DFT results

* α-YAl3: HSE06 density of states within about 0.2 eV of the Fermi level 0.281 states/eV per atom